{"compound": "SiC", "space_group": "Pnnm", "method": "PBEsol", "Voigt–Reuss–Hill shear modulus [GPa]": 157.5, "isotropic Young's modulus in the Voigt–Reuss–Hill (VRH) scheme [GPa]": 376.4, "ν (Hill average)": 0.195, "polycrystalline longitudinal sound velocity [km s⁻¹]": 11.64, "speed of sound (shear waves, polycrystal) [km s⁻¹]": 7.166, "experimental value": "SiC (phase not stated): Poisson's ratio = 0.14 (ceramic), longitudinal speed of sound = 11400 m/s, or 11.4 km/s (ceramic, sintered plate, average of nine points, ultrasonic pulse-echo), transverse speed of sound = 7640 m/s (ceramic, density 3.1 g/cm3, acoustic microscopy pulse echo); SiC (α (mainly 6H), P63mc): shear modulus = 183 GPa (ceramic, pressureless sintered with B, residual graphite, density 3.163 g/cm3, ultrasonic wave speeds); SiC (α, P63mc): Young's modulus = 400 GPa (ceramic, sintered)"}
{"compound": "IrCu3Al6 intermetallic", "space_group": "P3m1", "method": "PET-OMat-S (machine-learned potential)", "Voigt–Reuss–Hill shear modulus [GPa]": 62.19, "isotropic Young's modulus in the Voigt–Reuss–Hill (VRH) scheme [GPa]": 157.9, "stiffness matrix element C11 [GPa]": 193.7, "stiffness matrix element C12 [GPa]": 84.06, "stiffness matrix element C13 [GPa]": 52.69, "stiffness matrix element C33 [GPa]": 262.6}